DFT results

r2SCAN+rVV10 gives H-terminated 4H-SiC(000-1) (one H per top C atom) after adsorption of 1.0 HCl per nm² (0.98 nm² supercell) (remark: a rebuilt layer, which a real surface needn't reach; from a provisional projection; on the hexagonally stacked one of this polytype's two terraces) an initial-state average ICOHP of the back bonds to Si left unbroken, for surface C that gains 1 added H neighbours of -7.21 eV and a final-state average ICOHP of the unbroken back bonds to Si of surface C atoms having 1 added H neighbors of -7.36 eV.

r2SCAN+rVV10 gives a restructured amorphous Si3N4 surface with F and NH, at a HF coverage of 3.4 nm⁻² (1.16 nm² supercell) (remark: a rebuilt layer, which a real surface needn't reach; from a provisional projection; one patch of a glass that a learned potential made) an initial-state average ICOHP of the back bonds to Si left unbroken, for surface N that gains 1 added H neighbours of -7.86 eV and a final-state average ICOHP of the unbroken back bonds to Si of surface N atoms having 1 added H neighbors of -8.34 eV.